Simulation summary

MeOH adsorbed on hydroxylated α-Al2O3(1-102), with 4.1 terminal OH and 4.1 bridging OH per nm², coverage 0.82 per nm², intact
functional: r2SCAN+rVV10
energy cost of deforming the surface to its adsorbed geometry: 0.44 eV
adsorbate distortion energy: 0.13 eV
interaction energy of the deformed adsorbate and surface: -2.43 eV
Ec^nl contribution to E_ads: -0.24 eV
zero-point vibrational energy difference upon adsorption: 0.08 eV
harmonic wavenumber of the highest-frequency adsorbate mode: 3129 1/cm

Mg segregated to the coincidence interface between Ru(0001) and Ta-terminated TaN(0001) in the WC structure, area per solute 1.01 nm², supercell with 16:13 surface cells, rotation angle 13.9°, in-plane strains in TaN of 2.2% and 2.2%
functional: DFT-r2SCAN
remark: this method missed its lab check; an idealized interface, with no sites tried inside the TaN; the host has moments that may be an artifact; the conductor would break within itself first
Rice-Wang change in work of separation per solute atom, solute on the Ru fracture surface (negative if embrittling): -1.38 eV
change in ideal work of separation per area, solute remaining on the Ru surface: -0.22 J/m2

an intermediate of the gas-phase ligand exchange CoCl2 + AlI3 → CoClI + AlClI2, quartet, with both the old and the new bonds
functional: ωB97M-V//ωB97X-D3(BJ)
remark: not checked against measurements
relative enthalpy at 298 K (vs. separated reactants): -157.1 kJ mol⁻¹

an adlayer of PtCp on Pt(111), 1.69 nm² cell
functional: rev-vdW-DF2
φ (coverage 0.6 nm⁻²): 4.87 eV
average QTAIM (Bader) charge per adsorbate at 0.6 nm⁻²: 0.42 e
φ (coverage 1.2 nm⁻²): 4.30 eV
average QTAIM (Bader) charge per adsorbate at 1.2 nm⁻²: 0.33 e
φ (coverage 2.4 nm⁻²): 3.86 eV
average QTAIM (Bader) charge per adsorbate at 2.4 nm⁻²: 0.11 e

monoclinic HfO₂ in P2₁/c, (W_Hf + Ba_Hf) complex, charge -1, spin 1/2, about C1 symmetry, nucleus: O with 1 W at 2.11 Å and 3 Hf at 2.20 to 2.30 Å, 2.11 Å from the atom with the most spin
functional: r2SCAN on HSE06 geometries
remark: in a test radical the isotropic part was over 25% off the all-electron value
isotropic ¹⁷O hyperfine constant A_iso: -8.22 MHz
A_dip(¹⁷O) (A∥ = A_iso + 2A_dip): -5.66 MHz

an extra Rh atom in phosphosilicate glass with one P to eight Si, charge +1, mean over cells
functional: PBEsol on r2SCAN geometries
remark: not checked against measurements; the glass is a bond-switching model; an electronic state is unsure
barrier for 10 Å migration out of its deepest site: 1.11 eV

ferroelectric NbLiO₃ in R3c, Cu_Nb center
functional: DD-RSH-CAM
remark: less sure for a partly filled d or f shell; a charge may not be stable; this method missed its lab check
ε(3-/4-) − Ev: 5.98 eV
Ec − ε(3-/4-): 0.21 eV

N-covered Ag(111) at a coverage of 1.2 N atoms/nm², starting from the clean surface, 0.86 nm² slab cell
functional: rev-vdW-DF2//r2SCAN+rVV10
remark: r2SCAN+rVV10 missed its lab check on level shifts
work function (WF): 5.08 eV
ΔWF vs. unmodified surface: 0.34 eV

alpha-quartz SiO2 in P3221, Ge on Si's site next to S on O's site, charge -1, spin 1/2, about C1 symmetry, nucleus: O with 1 Si at 1.59 Å and 1 Ge at 1.81 Å, 1.81 Å from the atom with the most spin
functional: PBEsol on HSE06 geometries
remark: a lower, rearranged state exists
isotropic ¹⁷O hyperfine constant A_iso: -40.6 MHz
A_dip(¹⁷O) (A∥ = A_iso + 2A_dip): -4.87 MHz
¹⁷O nuclear quadrupole coupling e²Qq/h: -5.37 MHz
atomic spin population (Voronoi partitioning): 0.032 electrons

an adlayer of RuCp on Al/Ru-terminated RuAl(110), 1.77 nm² cell
functional: optB88-vdW//rev-vdW-DF2
remark: not checked against measurements
average formation energy per adsorbate at a coverage of 3.9 nm⁻², relative to bulk Ru and gas-phase CH₄ and H₂: 5.23 eV

β-Si₃N₄(0001) (NH₂: 6.0/nm², NH: 6.0/nm²), reaction N-ZrCl(NH2)2* + NH3 → N-Zr(NH2)3* + HCl (co-reactant's ligand exchange; following N-H* + ZrCl4 → N-ZrCl3* + HCl and then N-ZrCl3* + NH3 → N-ZrCl2(NH2)* + HCl and then N-ZrCl2(NH2)* + NH3 → N-ZrCl(NH2)2* + HCl; the grafted Zr is bonded to one N and three NH2 of the surface), A_cell = 1.50 nm²
functional: r2SCAN+rVV10
E_HOMO (slab, vs. vacuum, before reaction): -5.23 eV
vacuum-referenced LUMO level of the slab prior to the reaction: -1.28 eV
E_HOMO (slab, vs. vacuum, after reaction, any gas product removed): -4.51 eV
energy of the slab's lowest unoccupied state relative to the vacuum level after reaction and removal of any gas-phase product: -0.91 eV

single layer of MoS₂, one impact of a neutral 25 eV N atom, normal incidence, impact parameters 1.44 Å and 1.89 Å to two topmost S atoms, T = 0 K, at maximum force on the projectile
functional: r2SCAN+rVV10 on r2SCAN geometries
remark: not checked against measurements; one trajectory, not a mean
potential energy U, with U = 0 for the slab at rest and the projectile infinitely far away: 3.43 eV

amorphous In-Ga oxide (In:Ga = 3:1), O atom (of a hydroxyl; neighbours In at 2.23 Å (which has 6 O), In at 2.24 Å (5 O), In at 2.35 Å (6 O); H at 1.027 Å; 1.03 Å from the defect) at interstitial H (charge -1; as a hydroxyl; nearest metals In at 2.3 Å, In at 2.4 Å, In at 2.7 Å, In at 2.9 Å and In at 2.9 Å)
functional: HSE06 ΔSCF on r2SCAN geometries
remark: a learned potential made the glass; metals trap two of the electrons, and in HSE06 such forms are almost never as stable as charge +1; without the cell's charged background, about 0.2 eV higher per unit of positive charge
ΔEB(O 1s) with respect to the pristine-film O average: 0.62 eV

F-covered AlN(0001) (3 F per 4 topmost Al), C atom (bonded to 2 H, C and Zn, and to Al of the surface; C-C 1.57 Å, C-Zn 1.96 Å, C-surface Al 2.20 Å) of intact adsorbed ZnEt2, adsorbed at a surface density of 1.00 × 10¹⁴ per cm²
functional: r2SCAN ΔSCF on r2SCAN+rVV10 geometries
remark: its lab check passed, but had no case like this; the slab has an unscreened polarization field; the slab's own field lowers the top's lines by roughly 0.55 eV against the substrate's; at best metastable, as a reacted form is lower; a bond of the surface opens
C 1s BE (vs. E_vac of the adsorbate-free surface, one-point calibration to experiment): 290.25 eV

(111)-stacked superlattice of perovskite-structured SrZrO₃ and BaZrO₃, layers 2 and 2 cation planes thick, unstressed P1̄ cell, pseudo-cubic axes ordered a ≤ b ≤ c
functional: PBEsol on r2SCAN+rVV10 geometries
remark: not checked against measurements
mean Born effective charge Z*aa of Zr: 6.03 e
mean Born charge of zirconium in the b direction: 6.01 e
mean zirconium Born dynamical charge along c: 6.01 e
mean Born effective charge Z*aa of O: -2.86 e
mean Born charge of oxygen in the b direction: -2.88 e
mean oxygen Born dynamical charge along c: -2.89 e

tetragonal TiSrO₃, Co_Ti center, spin-polarized, total moment 4 μB at charge state -1 and 3 μB at charge state -2
functional: HISS
remark: depends on the cell's size; may include a distortion of the host itself; such values missed their lab check
PL FWHM (0 K, electron capture, initial charge -1): 0.57 eV
emission FWHM at 0 K for hole capture in charge state -2: 0.53 eV

dissociation of SiH₂I₂* into SiHI₂* and H* on the Si-terminated Mo₃Si(110) surface precovered with 8.9 Si atoms/nm², slab cell with a surface area of 1.35 nm²
functional: harmonic transition-state theory on RPBE//rev-vdW-DF2
remark: DFT didn't follow the whole path
log10 of the reactive sticking coefficient at 300 °C: -11.5

non-crystalline Ga₂O₃, Ga atom (bonded to 4 O at 1.81 to 1.90 Å), quenched structure 8, no defects
functional: HSE06 on r2SCAN geometries
remark: such values missed their lab check; a learned potential made the glass
gallium-71 quadrupolar coupling C_Q: 22.0 MHz

Ru-on-Ru(101̄1) thermal ALD (Ru(C₆H₆)(chd) → O₃ → H₂), doses: 10 Pa for 2 s then 100 Pa for 10 s then 100 Pa for 10 s, with 5 s purges, chd: 1,3-cyclohexadiene
functional: a mean-field microkinetic model on RPBE//rev-vdW-DF2 (worse than guessing on published processes)
remark: this model missed its lab check; the model has no sink for the precursor's carbon, so any that stays limits growth; saturation is unsure, as dense layers rebuild the surface; etching; that may be false, as this functional puts deposition too far uphill
net Ru atom uptake per ALD cycle at 300 °C: -0.22 atoms/nm²

amorphous In-Zn mixed oxide with a molar In-to-Zn ratio of 5:1, O atom (bonded to 3 In and 1 Zn; 3.65 Å from the defect) at interstitial H (charge -1; as H on metal; nearest metals In at 1.8 Å, In at 1.9 Å, In at 2.1 Å, Zn at 3.1 Å and In at 3.4 Å)
functional: HSE06 on r2SCAN geometries
remark: such values missed their lab check; a learned potential made the glass; the structure isn't a minimum in HSE06; usually not the lowest form at this charge
C_Q (e²qQ/h) of ¹⁷O: 3.46 MHz

RuAl(110)/SiO₂(0001) coincidence interface (α-quartz, O-terminated), Mg on Ru site, ground-state solute site, one solute per 1.26 nm² of interface, lattice-matched at 10:6 surface cells with a 0° twist, SiO₂ strained by 1.1% and -1%
functional: DFT-r2SCAN
remark: an idealized interface, with no sites tried inside the SiO2; the partner has distorted; may not be fully relaxed; the host has moments that may be an artifact; the interface was relaxed in a higher electronic state
shortest Mg-O distance from the solute: 1.97 angstrom
Bader charge of the Mg solute: 1.67 e
Voronoi volume of the Mg solute: 15.5 Å^3

CH₃CH₂I* → CH₃CHI* + H*, Ir(111), 2.5 Me-amd nm⁻² precoverage, 1.61 nm² cell, Me-amd: N,N'-dimethylacetamidinate
functional: r2SCAN+rVV10//rev-vdW-DF2
remark: the same calculation in rev-vdW-DF2 missed its lab check on clean surfaces' barriers; any barrier to entering the layer is left out
energy of the activated complex relative to the reactant in the gas phase: 0.02 eV

hexagonal BN in P6₃/mmc, layered hexagonal form, [101̄0] tension, lateral stresses zero
functional: optB88-vdW
remark: the same calculation in r2SCAN+rVV10 missed its lab check
theoretical tensile strength, taken at the first true-stress peak: 85.0 GPa

the reaction Ni(CH2CHCH2)(Cp)* → Ni(Cp)* + CH2CHCH2* on Si-terminated NiSi2(111) precovered with 15.6 Ni per nm², 1.15 nm² cell
functional: harmonic transition-state theory on rev-vdW-DF2
remark: this method missed its lab check on clean surfaces' barriers; DFT didn't follow the whole path
base-10 logarithm of the forward reaction rate constant in s⁻¹ at 200 °C: 5.4
base-10 logarithm of the forward reaction rate constant in s⁻¹ at 300 °C: 6.8
base-10 logarithm of the forward reaction rate constant in s⁻¹ at 400 °C: 7.8
log10 of the site-normalized backward rate constant in s⁻¹ at unit coverages, 300 °C: 3.9
log10 of the reactive sticking coefficient at 300 °C: 0.0